Simulation summary

Crystal & System & Method & Remark & ΔE of dissociation at 0 K [eV] \\
\hline
gas-phase dissociation WO2(NMe2)2⁺ → WO2(NMe2)⁺ + NMe2 & - & ωB97M-V//ωB97X-D3(BJ) & not checked against measurements & 3.81 \\
AsOI$_2$⁻(g) → AsI$_2$⁻(g) + O(g) & - & ωB97M-V//ωB97X-D3(BJ) & not checked against measurements; a ground state's spin is unsure & 5.37 \\
the gas-phase dissociation Se(vinyl)⁺ (rearranged) → Se⁺ + C2H3 & - & ωB97M-V//ωB97X-D3(BJ) & not checked against measurements; a ground state's spin is unsure & 4.36 \\
breakup of the free WO$_2$(OH)⁻ ion into separated WO$_2$ and OH⁻ fragments & - & ωB97M-V//ωB97X-D3(BJ) & not checked against measurements; spin-contaminated & 5.83 \\
the gas-phase dissociation Hf(OMe)4(NCMe)⁺ → Hf(OMe)4⁺ + MeCN & NCMe: acetonitrile & ωB97M-V//ωB97X-D3(BJ) & not checked against measurements & 1.52 \\
the gas-phase dissociation InH(NEtMe)⁻ → In(NEtMe) + H⁻ & - & ωB97M-V//ωB97X-D3(BJ) & not checked against measurements & 1.99 \\
gas-phase dissociation SnH2Et⁺ → SnH2 + C2H5⁺ & - & ωB97M-V//ωB97X-D3(BJ) & not checked against measurements & 2.57 \\
the gas-phase dissociation Al(NH2)⁺ → Al + NH2⁺ & - & ωB97M-V//ωB97X-D3(BJ) & not checked against measurements & 7.06 \\
Cl⁻ + TaF$_2$Cl dissociation channel of isolated TaF$_2$Cl$_2$⁻ & - & ωB97M-V//ωB97X-D3(BJ) & not checked against measurements & 2.61 \\
gas-phase dissociation nPrOH⁺ → CH3CH2CH2O + H⁺ & parent molecule: 1-propanol & ωB97M-V//ωB97X-D3(BJ) & not checked against measurements & 8.04 \\
gas-phase dissociation TaF4(OSiMe3)⁺ (rearranged) → TaF4 + OSiMe3⁺ (rearranged) & - & ωB97M-V//ωB97X-D3(BJ) & not checked against measurements & 1.77 \\
gas-phase dissociation Mo(NtBu)(OH)⁺ → Mo(NtBu) + OH⁺ & - & ωB97M-V//ωB97X-D3(BJ) & not checked against measurements; a ground state's spin is unsure & 11.01 \\